First-principles data

compound, symmetry, theory, result
AgZn2Ga, R3m, r2SCAN meta-GGA, average atomic basin volume of silver from Bader analysis 17.5 Å3; average atomic basin volume of zinc from Bader analysis 14.5 Å3; average atomic basin volume of gallium from Bader analysis 16.8 Å3
La3NiRh2InSn2, Amm2, r2SCAN meta-GGA, absorptive part ε2 of the interband dielectric function averaged from 800 to 2500 nm 28
Ga3Sn, I4/mmm, r2SCAN meta-GGA, average QTAIM charge of Ga -0.01 e; average QTAIM charge of Sn 0.04 e
C10H14Cl2CoN2O2, P-1, r2SCAN+rVV10, separation of the two highest valence bands in the VBM spin channel 0.10 eV